We ran RPBE-D3//r2SCAN+rVV10 on atomic H adsorbed on α-cristobalite SiO2(101) with 4.9 Si-H per nm² (at an adsorbate coverage of 0.61 per square nanometre) (remark: not checked against measurements; at best metastable, as a reacted form is lower in r2SCAN+rVV10) and found that its adsorption energy (negative if bound) is -0.04 eV and its adsorption energy (against half a free H2 molecule) is 2.24 eV. We ran ωB97M-V//r2SCAN+rVV10 on EtNH2 adsorbed on hydroxylated α-Al2O3(0001), with 15.3 bridging OH per nm² (coverage 0.73 per nm², intact) (remark: not checked against measurements) and found that its adsorption energy (negative if bound) is -0.62 eV.